Simulation summary

* ZnP₂O₄H₄ (space group #51), point defect Cl(O) (2-fold site), on 1 of 16 sublattice sites: r²SCAN+rVV10 net spin magnetic moment per cell 1 Bohr magnetons, largest on-site spin moment 0.127 Bohr magnetons
* CuYS₂ (space group #62), point defect As(S) (4-fold site), on 1 of 16 sublattice sites: DFT (r2SCAN) (remark: doubtful: the moment doesn't fit the electron count, so bands are partly filled on this k-mesh) net spin magnetic moment per cell 0.778 Bohr magnetons, largest on-site spin moment 0.186 Bohr magnetons
* ScGe₂TaO₈ (space group #82), point defect Mo(Ta), on 1 of 4 sublattice sites: r²SCAN+rVV10 net spin magnetic moment per cell 1 Bohr magnetons, largest on-site spin moment 0.675 Bohr magnetons
* CoCu₂SiO₅ (space group #12), point defect Cr(Co), on 1 of 4 sublattice sites: r²SCAN+rVV10 net spin magnetic moment per cell 19 Bohr magnetons, largest on-site spin moment 2.652 Bohr magnetons
* Ge3Si (space group P3m1), P substituting for Si (site 1 of 4), 1 in 12: r²SCAN+rVV10 (remark: doubtful) net spin magnetic moment per cell 0.250 Bohr magnetons, largest on-site spin moment 0.022 Bohr magnetons
* 6H-ZnS (space group P63mc), Rh substituting for Zn (site 2 of 3), 1 in 18: TASK net spin magnetic moment per cell 2.929 Bohr magnetons, largest on-site spin moment 1.856 Bohr magnetons
* Ba3MgFe2O9 (space group P-3m1), neutral Fe vacancy, 30-atom cell: WC net spin magnetic moment per cell 2 Bohr magnetons, largest on-site spin moment 2.275 Bohr magnetons
* MgCaSrPAs (space group #36), point defect Si(P), on 1 of 6 sublattice sites: PBEsol+SOC (remark: doubtful: the moment doesn't fit the electron count, so bands are partly filled on this k-mesh) net spin magnetic moment per cell 0.815 Bohr magnetons, largest on-site spin moment 0.124 Bohr magnetons, magnitude of the largest atomic orbital magnetic moment 0.005 Bohr magnetons
* WAl₂O₆ (space group #136), vanadium atom occupying a W lattice site, on 1 of 4 sublattice sites: DFT (r2SCAN) (remark: doubtful) net spin magnetic moment per cell 0.393 Bohr magnetons, largest on-site spin moment 0.096 Bohr magnetons
* Gd3Cu3Sb4 (space group I-43d), neutral Cu vacancy, 40-atom cell: hybrid DFT (HSE06) (remark: doubtful: the k-mesh, or the interpolation on it, may be too coarse) net spin magnetic moment per cell 85 Bohr magnetons
* FeSi-type RuSi, point defect Ir(Ru), 25% Ir doping: mBJ (remark: doubtful: the moment doesn't fit the electron count, so bands are partly filled on this k-mesh) net spin magnetic moment per cell 0.520 Bohr magnetons, largest on-site spin moment 0.143 Bohr magnetons
* UAsS (space group #139), neutral point defect V(S), periodic cell with 30 atoms: SOGGA (remark: doubtful) net spin magnetic moment per cell 21.34 Bohr magnetons
* polar orthorhombic ZrO₂, point defect Cd(Zr), 25% Cd doping: DFT (LDA) net spin magnetic moment per cell 2 Bohr magnetons, largest on-site spin moment 0.322 Bohr magnetons
* SnCd₂Br₆ (space group #12), point defect In(Cd), on 1 of 8 sublattice sites: DFT (LDA) net spin magnetic moment per cell 1 Bohr magnetons, largest on-site spin moment 0.482 Bohr magnetons
* NbAgCs₂Se₄ (space group #70), point defect W(Nb), on 1 of 4 sublattice sites: r²SCAN+D3(BJ)-ATM net spin magnetic moment per cell 1 Bohr magnetons, largest on-site spin moment 0.613 Bohr magnetons
* ordered Cd₀.₆Zn₀.₄S (space group #5), point defect P(S) (site 2 of 3), 10% P doping: DFT (r2SCAN) (remark: doubtful) net spin magnetic moment per cell 0.333 Bohr magnetons, largest on-site spin moment 0.095 Bohr magnetons
* Pd₃MgO₆ (space group #65), point defect Li(Mg), on 1 of 4 sublattice sites: Hartree-Fock (remark: doubtful) net spin magnetic moment per cell 1 Bohr magnetons, largest on-site spin moment 0.441 Bohr magnetons
* GaBiSe₃ (space group #2), neutral point defect V(Ga), periodic cell with 30 atoms: HSE12s (remark: doubtful) net spin magnetic moment per cell 1 Bohr magnetons
* CuAgIr₃Ru₅ (space group #156), point defect Pd(Ir) (site 1 of 3), 11.1% Pd doping: DFT (PBEsol) (remark: doubtful) net spin magnetic moment per cell 1.364 Bohr magnetons
* ordered Sn₀.₅Ge₀.₂₅Si₀.₂₅O₂ (space group #10), neutral point defect V(Ge), periodic cell with 48 atoms: DFT (PBEsol) (remark: doubtful: the moment doesn't fit the electron count, so bands are partly filled on this k-mesh) net spin magnetic moment per cell 3.639 Bohr magnetons, largest on-site spin moment 0.445 Bohr magnetons
* ordered Mg₀.₅Cd₀.₅In₂O₄ (space group #160), neutral point defect Mg(In) (6-fold site), periodic cell with 28 atoms: r²SCAN+D4 net spin magnetic moment per cell 1 Bohr magnetons, largest on-site spin moment 0.239 Bohr magnetons
* HgCu₂SiS₄ (space group #31), point defect Fe(Hg), on 1 of 4 sublattice sites: DFT (r2SCAN) net spin magnetic moment per cell 4 Bohr magnetons, largest on-site spin moment 3.344 Bohr magnetons
* SnCoAc₂O₆ (space group #12), neutral point defect V(Ac), periodic cell with 30 atoms: DFT (r2SCAN) (remark: not the ground state) net spin magnetic moment per cell 12 Bohr magnetons, largest on-site spin moment 3.013 Bohr magnetons
* MgAc2O4 (space group I4/mmm), neutral Ac vacancy, 35-atom cell: DFT (PBEsol) (remark: doubtful: the moment doesn't fit the electron count, so bands are partly filled on this k-mesh) net spin magnetic moment per cell 2.359 Bohr magnetons, largest on-site spin moment 0.241 Bohr magnetons